Computed values

* cubic Ir3Si7 (space group No. 229), neutral Ir-site vacancy (VIr), 40-site supercell, μ_Ir at the Ir-rich limit: r2SCAN+D3(BJ) ΔE_f 5.23 eV
* triclinic SnSi5 (space group No. 1), Ge atom occupying a Si lattice site (GeSi) (site 8 of 10), substitution level 1/30: GGA-PBEsol substitution energy 0.00 eV
* Ta6Al7, slab model of the (10-11) surface, about 13 Å thick, with gallium in place of the outermost aluminum: HISS computed bandgap 0.00 eV
* monoclinic Sr2ScZrO6 (space group No. 14): HSE N(E) within ~0.4 eV of E_F 0.687 states/eV per atom
* trigonal manganese ditelluride (MnTe2) (space group No. 164), Al atom occupying a Mn lattice site (AlMn), substitution level 1/9: rVV10 substitution energy -0.21 eV
* YSc2AlC (space group P4/mmm): r2SCAN+SOC (remark: doubtful: the average over energy may be far from the value at the Fermi level itself, and can even change the other way) N(E) within ~0.4 eV of E_F 0.295 states/eV per atom
* Ca6Mg5Al (space group C2/m), Sn substituting for Mg (site 1 of 3), 1 in 10: rev-vdW-DF2 N(E) within ~0.4 eV of E_F 0.704 states/eV per atom
* monoclinic Sc3GeTe2 (space group No. 15), Si atom occupying a Ge lattice site (SiGe), substitution level 1/6: HSE N(E) within ~0.4 eV of E_F 0.316 states/eV per atom